[hybrid DFT (HSE06)] hydrogen interstitial (H_i) in low-density amorphous InGaZnO4, density 5.53 g/cc, 168-atom model no. 5, EF = E_CBM, chemical potential from ½H2 (remark: a learned potential made the glass; not checked against measurements; includes a lasting rearrangement of the glass): formation energy at the most stable site (charge -1, as a hydroxyl beside two trapped electrons) = -0.47 eV
[DFT (r2SCAN)] an O vacancy in amorphous In-Ga-Zn oxide (In:Ga:Zn = 2:3:1), 174-atom sample no. 8, Fermi level at the conduction band minimum, against ½O2 (remark: a learned potential made the glass; not checked against measurements; corrected for the glass's own relaxation): formation energy at the most stable site (charge +2) = 2.03 eV
[HISS] hydrogen interstitial defect in a-In-Ga-O, In/Ga = 1/2, 180-atom model no. 2, EF = E_CBM, chemical potential from ½H2 (remark: a learned potential made the glass; not checked against measurements): formation energy at the most stable site (charge +1) = -0.52 eV, formation energy at the most stable site (charge -1, counting only the hydride at -1) = 0.34 eV, formation energy at the most stable site (charge -1, as a hydroxyl beside two trapped electrons) = -0.55 eV
[DD-PBE0] hydrogen interstitial defect in a-In-Ga-O, In/Ga = 1/5, 180-atom model no. 7, EF = E_CBM, chemical potential from ½H2 (remark: a learned potential made the glass; not checked against measurements): formation energy at the most stable site (charge +1) = -0.11 eV, formation energy at the most stable site (charge -1, counting only the hydride at -1) = -0.07 eV